With r2SCAN meta-GGA, we obtain for zinc incorporated on the platinum sublattice in Rh₇Pt [Fm3̄m] (1 in 4) an electronic DOS in a window of about ±0.4 eV centered on the Fermi energy of 1.326 states/eV per atom.
Calculations on RuSi₄P₄ [P1] with r2SCAN meta-GGA yield a lattice parameter along the a axis of 4.952 angstrom, a unit-cell edge length b of 5.653 angstrom and a length of lattice vector c of 6.179 angstrom.
With r²SCAN+D3(BJ), we obtain for a two-dimensional (2D) nanosheet of CdBr₂ [P6₃mc] (2 layers) a CBM effective mass of 0.33 m_e.
Calculations on a (101̄1)-oriented surface of CaSnO₃ [R3̄] (18.2 Å film) with SevenNet-0 (machine-learned potential) yield a γ_surf of 1.22 J/m^2.
With r2SCAN meta-GGA, we obtain for a (001)-oriented surface of PbFCl-type NdSF (13.6 Å film) (remark: doubtful: the cell isn't fully relaxed) a total magnetic moment per atom of 1.00 μB/atom.
With PET-OMat-S (machine-learned potential), we obtain for scheelite SrWO₄ [I4₁/a] a shear modulus (VRH average) of 27.47 GPa, a Hill Young's modulus E_H of 71.85 GPa, an elastic stiffness constant C11 of 106.3 GPa, an elastic stiffness constant C12 of 55.60 GPa, an elastic stiffness constant C13 of 37.51 GPa and an elastic stiffness constant C33 of 91.65 GPa.
Calculations on germanium incorporated on the arsenic sublattice in a sheet of AsP (1 in 24) with GAM yield a WF of 5.05 eV.
Calculations on lead incorporated on the gallium sublattice in In₂GaSe₃ [C2/m] (1 in 6) with r²SCAN+D3(BJ) yield a substitution energy of 1.12 eV.
With vdW-DF2, we obtain for CdPbHg₆Se₈ [Pm] (remark: doubtful: it includes the strain energy of another functional's geometry) an enthalpy of formation of -0.21 eV atom⁻¹.
Calculations on a (101̄1)-oriented surface of ZrCo₆Si₆ [P6/mmm] (11.0 Å film) with MACE-MPA-0 (machine-learned potential) yield a γ_surf of 2.05 J/m^2.
With r2SCAN meta-GGA, we obtain for a film, in (101) orientation, of VCr₄Al (about 8 Å thick, with Fe for the outermost Cr) (remark: doubtful) a total magnetic moment per atom of 0.82 μB/atom.
Calculations on ScAgZn2 [F-43m] with GGA-PBEsol yield a bulk modulus B_0 of 98 GPa.
With r²SCAN+rVV10, we obtain for YNi2B2C [I4/mmm] (remark: doubtful: it includes the strain energy of another functional's geometry) an enthalpy of formation of -0.59 eV atom⁻¹.
With r2SCAN meta-GGA, we obtain for iron incorporated on the aluminum sublattice in YAP (YAlO₃) (1 in 8) (remark: doubtful: two programs disagree under PBEsol) a net μ_spin per cell of 5 Bohr magnetons and a maximum spin magnetic moment on a single atom of 4.030 Bohr magnetons.
With r²SCAN+rVV10, we obtain for bismuth incorporated on the molybdenum sublattice (next to 2 S and 4 Te) in TiMo₃S₂Te₆ [Pm] (1 in 6) (remark: doubtful: it includes the strain energy of another functional's geometry) a substitution energy of 3.51 eV.
Calculations on a (101̄0)-oriented surface of LaPdPb [P6̄2m] (13.4 Å film) with r2SCAN meta-GGA yield a γ_surf of 1.03 J/m^2.